## amorphous Ga2O3, Ga atom (bonded to 5 O; 2.99 Å from the defect) at an O vacancy holding one H (charge -1; as H on metal; the missing O was bonded to 3 Ga; nearest metals Ga at 1.3 Å, Ga at 1.6 Å, Ga at 2.6 Å, Ga at 3.5 Å and Ga at 3.5 Å)
LAK on r2SCAN geometries results
remark: such values missed their lab check; a learned potential made the glass; metals trap two of the electrons, and in HSE06 such forms are almost never as stable as charge +1
quadrupole coupling C_Q of ⁷¹Ga: 36.2 MHz

## a-InGaZnO4 model prepared by cooling at 3 K/ps, Ga atom (bonded to 4 O; to 5 O without the defect; 2.45 Å from the defect) at an O vacancy (charge 0; the missing O was bonded to 2 Ga and 2 Zn; nearest metals Ga at 1.5 Å, Zn at 1.8 Å, Zn at 1.9 Å, Ga at 2.4 Å and Zn at 3.5 Å)
DFT-r2SCAN results
remark: such values missed their lab check; a learned potential made the glass
quadrupole coupling C_Q of ⁷¹Ga: -11.9 MHz
field-gradient asymmetry η: 0.76

## a-In–Ga–Zn–O with cation ratio In:Ga:Zn = 3:1:2, Ga atom (bonded to 5 O; 3.80 Å from the defect) at an O vacancy (charge 0; the missing O was bonded to 1 In, 1 Ga and 2 Zn; nearest metals In at 1.4 Å, Zn at 1.8 Å, Zn at 2.6 Å, Ga at 3.0 Å and Ga at 3.6 Å)
DFT-r2SCAN results
remark: such values missed their lab check; a learned potential made the glass
quadrupole coupling C_Q of ⁷¹Ga: 13.3 MHz
field-gradient asymmetry η: 0.69

## a-In–Ga–Zn–O with cation ratio In:Ga:Zn = 2:2:1, Ga atom (bonded to 4 O and 1 H; to 4 O without the defect; 1.91 Å from the defect) at interstitial H (charge -1; as H on metal; nearest metals In at 1.8 Å, Ga at 1.9 Å, Zn at 3.3 Å, In at 3.4 Å and In at 3.4 Å)
DFT-r2SCAN results
remark: such values missed their lab check; a learned potential made the glass; usually not the lowest form at this charge; includes a lasting rearrangement of the glass
quadrupole coupling C_Q of ⁷¹Ga: 19.9 MHz
field-gradient asymmetry η: 0.21

## a-Ga-Zn-O (cation ratio Ga:Zn = 5:1), Ga atom (bonded to 4 O; 3.23 Å from the defect) at an O vacancy holding one H (charge -1; as H on metal; the missing O was bonded to 2 Ga and 1 Zn; nearest metals Ga at 1.2 Å, Ga at 1.8 Å, Zn at 2.5 Å, Ga at 3.3 Å and Ga at 3.3 Å)
DFT-r2SCAN results
remark: such values missed their lab check; a learned potential made the glass; metals trap two of the electrons, and in HSE06 such forms are almost never as stable as charge +1; the sign means little, as η is near 1
quadrupole coupling C_Q of ⁷¹Ga: 11.5 MHz
field-gradient asymmetry η: 0.91

## a-In–Ga–Zn–O with cation ratio In:Ga:Zn = 1:3:2, Ga atom (bonded to 4 O at 1.82 to 1.86 Å) (the 3rd highest in coupling of 3 such), non-defective cell, melt-quench realization 7
HSE06 on r2SCAN geometries results
remark: such values missed their lab check; a learned potential made the glass; the sign means little, as η is near 1
quadrupole coupling C_Q of ⁷¹Ga: -15.0 MHz

## amorphous In-Ga oxide (In:Ga = 3:1), Ga atom (neighbours O at 1.79, 1.82 and 1.83 Å; H at 1.67 Å; nearest metal Ga at 3.06 Å; 1.67 Å from the defect) at an O vacancy holding one H (charge -1; as H on metal; the missing O was bonded to 2 In and 2 Ga; nearest metals Ga at 2.0 Å, In at 2.2 Å, In at 2.4 Å, Ga at 2.5 Å and Ga at 3.3 Å)
DFT-r2SCAN results
remark: such values missed their lab check; a learned potential made the glass; it may ionize in a larger cell; metals trap two of the electrons, and in HSE06 such forms are almost never as stable as charge +1; includes a lasting rearrangement of the glass; the sign means little, as η is near 1
quadrupole coupling C_Q of ⁷¹Ga: -17.2 MHz
field-gradient asymmetry η: 1

## amorphous In-Ga-Zn oxide (In:Ga:Zn = 1:2:1), Ga atom (bonded to 4 O at 1.82 to 1.86 Å), defect-free, quenched sample 2
HSE06 on r2SCAN geometries results
remark: such values missed their lab check; a learned potential made the glass
quadrupole coupling C_Q of ⁷¹Ga: -15.7 MHz

## a-In–Ga–Zn–O with cation ratio In:Ga:Zn = 3:1:1, Ga atom (bonded to 5 O; 3.45 Å from the defect) at interstitial H (charge -1; as H on metal; nearest metals In at 2.0 Å, In at 2.0 Å, In at 2.8 Å, In at 2.9 Å and In at 3.0 Å)
HSE06 on r2SCAN geometries results
remark: such values missed their lab check; a learned potential made the glass; usually not the lowest form at this charge; includes a lasting rearrangement of the glass
quadrupole coupling C_Q of ⁷¹Ga: 6.6 MHz

## a-In–Ga–Zn–O with cation ratio In:Ga:Zn = 4:2:3, Ga atom (bonded to 4 O; 3.16 Å from the defect) at an O vacancy holding one H (charge +1; as H on metal; the missing O was bonded to 1 In, 1 Ga and 1 Zn; nearest metals Ga at 2.0 Å, Zn at 2.0 Å, In at 2.2 Å, In at 3.2 Å and In at 3.3 Å)
DFT-r2SCAN results
remark: such values missed their lab check; a learned potential made the glass; includes a lasting rearrangement of the glass
quadrupole coupling C_Q of ⁷¹Ga: -6.3 MHz
field-gradient asymmetry η: 0.32

## a-In–Ga–Zn–O with cation ratio In:Ga:Zn = 1:1:2, Ga atom (bonded to 4 O at 1.85 to 1.89 Å), non-defective cell, melt-quench realization 4
LAK on r2SCAN geometries results
remark: such values missed their lab check; a learned potential made the glass
quadrupole coupling C_Q of ⁷¹Ga: 7.5 MHz